Calculations on CHCHCHC/MoSi₂(110) (tetragonal phase, Mo/Si-terminated) with optB88-vdW//rev-vdW-DF2 (remark: the same calculation in rev-vdW-DF2 missed its lab check) yield a formation energy relative to CH₄(g) and H₂(g) of 3.85 eV.